First-principles data

formula & symmetry & method & theoretical band gap [eV] & observed \\
\hline
tetragonal actinium palladium thorium telluride Ac$_{4}$Pd$_{2}$ThTe$_{8}$ & I$\bar{4}$ & HSE06 & 1.5 & - \\
tetragonal BaLa$_{3}$W$_{8}$Si$_{8}$C$_{4}$ & P4/mmm & r2SCAN & 0.0 & - \\
hexagonal KBa$_{2}$PCl$_{2}$ & P6$_{3}$mc & HSE06 & 2.1 & - \\
triclinic lithium indium molybdenum oxide Li$_{11}$InMo$_{6}$O$_{24}$ & P1 & HSE06 & 4.0 & - \\
AgCdGaTe3 & Cm & HSE06 & 0.8 & - \\
MgV2O5 & Cmcm & r2SCAN+U & 2.2 & - \\
trigonal Si$_{9}$C$_{9}$F & P$\bar{3}$m1 & HSE06 & 2.6 & - \\
Ba2Cu(AsO4)2 & C2/m & r2SCAN+U & 2.5 & - \\
LuRhO3 & R3c & HSE06 & 2.8 & LuRhO3 (perovskite, Pnma): band gap = 2.2 eV (approximate) \\
orthorhombic strontium magnesium selenide Sr$_{2}$MgSe$_{3}$ & Cmc2$_{1}$ & r2SCAN+rVV10 & 2.7 & - \\
orthorhombic Ba$_{2}$GeO$_{4}$ & Pna2$_{1}$ & HSE06 & 5.7 & - \\
YIrO3 & Pnma & HSE06 & 2.8 & - \\
tetragonal cesium barium nitride Cs$_{3}$Ba$_{7}$N & P4/mbm & HSE06 & 0.0 & - \\
monoclinic potassium chromium oxide K$_{2}$Cr$_{4}$O$_{13}$ & P2$_{1}$/c & HSE06 & 3.3 & - \\
Ca2PbF6 & P-6 & r2SCAN+rVV10 & 4.3 & - \\
KLaTiOF6 & P21 & HSE06 & 5.7 & - \\